{"formula": "(11-20) MgTlO6I surface", "sg": "P312", "case": "7.8 Å thick film", "xc": "SevenNet-0 (machine-learned potential)", "E_surf [J/m²]": 0.9}
{"formula": "(010) ordered Cs0.5K0.5PtO2 surface", "sg": "Amm2", "case": "10.2 Å thick film", "xc": "HSE", "remark": "doubtful: it includes the strain energy of another functional's geometry", "E_surf [J/m²]": 0.1}